Computed values

[r2SCAN+rVV10 on rev-vdW-DF2 geometries] bare Co(0001) substrate, ordered monolayer of the alkyne C12H5F17 (R-C≡CH → RCC* + ½ H2, R = 1H,1H,2H,2H-perfluorodecyl), packing density 3.81 molecules/nm², 2 per supercell (remark: not checked against measurements): reaction energy per molecule (from the uncoated surface and the gas, negative if favourable) = -2.92 eV, work function of the uncoated surface = 5.12 eV
[rev-vdW-DF2] bare wurtzite ZnO(10-10), ordered monolayer of the phosphonic acid C10H6F17O3P (R-PO(OH)2 → RPO3H* + H*, R = 1H,1H,2H,2H-perfluorodecyl, H* on a surface anion), 2.39 molecules per nm², 2 per cell (remark: not checked against measurements): reaction energy per molecule (from the uncoated surface and the gas, negative if favourable) = -3.93 eV, reaction energy per area (from the uncoated surface and the gas, negative if favourable) = -9.4 eV/nm²
[rev-vdW-DF2] bare Pt(111) substrate, ordered monolayer of the carboxylic acid C11H5F17O2 (R-COOH → RCOO* + ½ H2, R = 1H,1H,2H,2H-perfluorodecyl), packing density 3 molecules/nm², 1 per supercell (remark: not checked against measurements): reaction energy per molecule (from the uncoated surface and the gas, negative if favourable) = -0.91 eV, reaction energy per area (from the uncoated surface and the gas, negative if favourable) = -2.7 eV/nm², work function of the uncoated surface = 5.98 eV
[rev-vdW-DF2] clean RuAl(110) surface, ordered monolayer of the phosphonic acid C12H24F3O3P (R-PO(OH)2 → RPO3H* + ½ H2, R = 12,12,12-trifluorododecyl), packing density 3.19 molecules/nm², 2 per supercell (remark: not checked against measurements; r2SCAN+rVV10's magnetism here may be an artefact): reaction energy per molecule (from the uncoated surface and the gas, negative if favourable) = -2.94 eV, reaction energy per area (from the uncoated surface and the gas, negative if favourable) = -9.4 eV/nm², work function of the uncoated surface = 4.97 eV
[r2SCAN+rVV10 on rev-vdW-DF2 geometries] clean AlN(10-10) surface, ordered monolayer of the thiol C6HF5S (R-SH → RS* + H*, R = pentafluorophenyl, H* on a surface anion), packing density 2.59 molecules/nm², 2 per supercell (remark: not checked against measurements): reaction energy per molecule (from the uncoated surface and the gas, negative if favourable) = -3.85 eV
[optB88-vdW on rev-vdW-DF2 geometries] clean TiN(100) surface, ordered monolayer of the thiol C7H8S (R-SH → RS* + ½ H2, R = benzyl), packing density 3.74 molecules/nm², 1 per supercell (remark: not checked against measurements): reaction energy per molecule (from the uncoated surface and the gas, negative if favourable) = -1.80 eV
[BEEF-vdW on rev-vdW-DF2 geometries] bare Al(111) substrate, ordered monolayer of the phosphonic acid C11H25O3P (R-PO(OH)2 → RPO3H* + ½ H2, R = undecyl), packing density 3.63 molecules/nm², 1 per supercell (remark: not checked against measurements; a thicker slab binds a little more weakly): reaction energy per molecule (from the uncoated surface and the gas, negative if favourable) = -2.99 eV
[r2SCAN+rVV10 on rev-vdW-DF2 geometries] bare Ni(111) substrate, ordered monolayer of the thiol C10H5F17S (R-SH → RS* + ½ H2, R = 1H,1H,2H,2H-perfluorodecyl), packing density 2.4 molecules/nm², 1 per supercell (remark: not checked against measurements): reaction energy per molecule (from the uncoated surface and the gas, negative if favourable) = -2.66 eV, work function of the uncoated surface = 5.01 eV